1. Sr3Zr2SnO9 (space group P4/mmm): PBEsol hole mass (harmonic mean over directions) 1.454 m_e
2. willemite-II Si3N4: PBEsol (remark: doubtful) hole mass (harmonic mean over directions) 1.287 m_e